Q: What does r²SCAN give for Vac$_{Hf}^{0}$ in tetragonal TiZr$_{2}$HfN$_{4}$ [#123] (32-atom cell)?
A: The average displacement of first-nearest-neighbor atoms away from the defect site is 0.076 Å and the maximum change in position of a host atom is 0.095 Å.

Q: What does PBEsol give for a neutral Ga-on-In antisite in In2GaP3 [I-4m2] (under -1% of biaxial strain in the (001) plane (on the ordered crystal's own axes), 30-atom cell)?
A: The average displacement of first-nearest-neighbor atoms away from the defect site is -0.142 Å and the maximum change in position of a host atom is 0.153 Å.

Q: What does PBEsol give for Vac$_{Al}^{0}$ (next to 4 Ag and 8 Al) in tetragonal Al$_{4}$Ag$_{3}$ [#139] (35-atom cell)?
A: The average displacement of first-nearest-neighbor atoms away from the defect site is -0.046 Å and the maximum change in position of a host atom is 0.058 Å.

Q: What does PBE give for Vac$_{Be}^{0}$ (next to 1 Se and 3 Te) in monoclinic Zn$_{3}$Be$_{2}$Se$_{2}$Te$_{3}$ [#8] (30-atom cell)?
A: The average displacement of first-nearest-neighbor atoms away from the defect site is 0.008 Å and the maximum change in position of a host atom is 0.091 Å.

Q: What does r²SCAN give for a neutral Cd vacancy (next to 4 S) in Cd2SSe [P3m1] (32-atom cell)?
A: The average displacement of first-nearest-neighbor atoms away from the defect site is -0.011 Å and the maximum change in position of a host atom is 0.100 Å.

Task: estimate the PBE+D3(BJ) result for a neutral W vacancy (site 2 of 4) in WSSe [Pm] (24-atom cell).
Answer: average displacement of first-nearest-neighbor atoms away from the defect site -0.010 Å and maximum change in position of a host atom 0.477 Å

Task: estimate the r²SCAN result for Vac$_{O}^{0}$ in hexagonal scandium oxysulphide [#194] (30-atom cell).
Answer: average displacement of first-nearest-neighbor atoms away from the defect site 0.051 Å and maximum change in position of a host atom 0.069 Å

Task: estimate the PBE+D3(BJ) result for a neutral Cl-on-I antisite (site 2 of 3) in Ag4ClI3 [P3m1] (32-atom cell) (remark: doubtful: a reported test of magnetic order or of stability may not show what is said of it).
Answer: average displacement of first-nearest-neighbor atoms away from the defect site 0.247 Å and maximum change in position of a host atom 1.093 Å

Q: What does PBEsol give for a neutral Pt-on-Cu antisite (site 1 of 2) in RhPtCu6 [P-6m2] (24-atom cell)?
A: The average displacement of first-nearest-neighbor atoms away from the defect site is 0.030 Å and the maximum change in position of a host atom is 0.072 Å.

Q: What does r²SCAN give for Vac$_{C}^{0}$ (site 2 of 6) in trigonal TiSiC$_{2}$ [#156] (36-atom cell)?
A: The average displacement of first-nearest-neighbor atoms away from the defect site is -0.023 Å and the maximum change in position of a host atom is 0.075 Å.

Task: estimate the PBE result for Vac$_{Cl}^{0}$ in rhombohedral ordered NaCl$_{0.5}$Br$_{0.5}$ [#166] (28-atom cell).
Answer: average displacement of first-nearest-neighbor atoms away from the defect site 0.025 Å and maximum change in position of a host atom 0.029 Å

Task: estimate the r²SCAN result for a neutral Sc-on-In antisite (site 2 of 2) in YSc5In2N8 [R3m] (48-atom cell).
Answer: average displacement of first-nearest-neighbor atoms away from the defect site -0.046 Å and maximum change in position of a host atom 0.050 Å

Q: What does PBEsol give for Co$_{Fe}^{0}$ in tetragonal Ni$_{4}$PtCo$_{2}$Fe [#115] (32-atom cell)?
A: The average displacement of first-nearest-neighbor atoms away from the defect site is -0.008 Å and the maximum change in position of a host atom is 0.017 Å.

Q: What does PBE give for a neutral Ti vacancy in γ-TiCu [P4/nmm] (32-atom cell) (remark: doubtful: the result may have an error that comes from the set-up or the analysis)?
A: The average displacement of first-nearest-neighbor atoms away from the defect site is -0.067 Å.

Task: estimate the PBEsol result for Vac$_{Sr}^{0}$ in tetragonal SnSrP [#129] (24-atom cell).
Answer: average displacement of first-nearest-neighbor atoms away from the defect site -0.001 Å and maximum change in position of a host atom 0.043 Å

Q: What does LDA give for Vac$_{Hf}^{0}$ in tetragonal dihafnium silicide [#140] (24-atom cell)?
A: The average displacement of first-nearest-neighbor atoms away from the defect site is -0.002 Å and the maximum change in position of a host atom is 0.156 Å.